{"compound": "gas-phase reaction CH3C(O)OH + Si(OH)3(Si(OH)3) → SiH(OH)3 + Si(OH)3(OC(O)(CH3))", "system": "second reactant: a molecular model of an oxygen vacancy, which is an Si-Si bond; surface modeled: silica", "method": "ωB97X-D3(BJ)", "S(products) − S(reactants) at 298 K and 1 bar [J/(mol K)]": 6.7, "zero-point vibrational energy contribution to the heat of reaction [kJ/mol]": -5.0}
{"compound": "gas-phase reaction HfCpCl3 + cyclo[OSiH2OSiH2OSiH2] → Hf(OSiH2OSiH2OSiH2Cl)CpCl2", "system": "second reactant: a molecular model of a siloxane ring of three Si; surface modeled: silica", "method": "ωB97X-D3(BJ)", "S(products) − S(reactants) at 298 K and 1 bar [J/(mol K)]": -166.6, "zero-point vibrational energy contribution to the heat of reaction [kJ/mol]": 0.9}
{"compound": "gas-phase reaction HfCpCl3 + Si(OCH3)(OSiH3)3 → Hf(CH3O)Cl3 + Si(OSiH3)3(cyclo[CHCHCHCHCH])", "system": "second reactant: a molecular model of a methoxy group; surface modeled: silica", "method": "ωB97X-D3(BJ)", "S(products) − S(reactants) at 298 K and 1 bar [J/(mol K)]": -13.5, "zero-point vibrational energy contribution to the heat of reaction [kJ/mol]": -3.9}
{"compound": "gas-phase proton-transfer reaction SnCl4 + HCOOH → Sn(HCOO)Cl3 + HCl", "method": "ωB97X-D3(BJ)", "S(products) − S(reactants) at 298 K and 1 bar [J/(mol K)]": -10.6, "zero-point vibrational energy contribution to the heat of reaction [kJ/mol]": -10.9}
{"compound": "the gas-phase ligand exchange SiCl(CH3)3 + AlCl3 → SiCl2(CH3)2 + Al(CH3)Cl2", "method": "ωB97X-D3(BJ)", "S(products) − S(reactants) at 298 K and 1 bar [J/(mol K)]": 20.6, "zero-point vibrational energy contribution to the heat of reaction [kJ/mol]": -2.4}
{"compound": "gas-phase oxidative addition MoCp2 + H2 → MoH2Cp2", "method": "ωB97X-D3(BJ)", "S(products) − S(reactants) at 298 K and 1 bar [J/(mol K)]": -148.3, "zero-point vibrational energy contribution to the heat of reaction [kJ/mol]": 24.6}
{"compound": "gas-phase ligand-exchange reaction RuCl4 + BH3 → RuHCl3 + BH2Cl", "method": "ωB97X-D3(BJ)", "remark": "a ground state's spin is unsure", "S(products) − S(reactants) at 298 K and 1 bar [J/(mol K)]": 23.6, "zero-point vibrational energy contribution to the heat of reaction [kJ/mol]": 4.7}
{"compound": "gas-phase reaction HfCl4 + SiH(NH2)3 → HfHCl3 + SiCl(NH2)3", "system": "second reactant: a molecular model of a hydride on nitride; surface modeled: silicon nitride", "method": "ωB97X-D3(BJ)", "remark": "the pair has a much lower bound form, so the molecule may stay on the site instead", "S(products) − S(reactants) at 298 K and 1 bar [J/(mol K)]": 12.7, "zero-point vibrational energy contribution to the heat of reaction [kJ/mol]": -3.8}